{"compound": "TaMo2TiS8", "space_group": "Pmm2", "system": "As_S defect (next to 1 Mo and 2 Ti), substitution level 1/32", "method": "PET-OMat-S (machine-learned potential)", "remark": "doubtful: it includes the strain energy of another functional's geometry", "ΔE_sub [eV]": 1.92}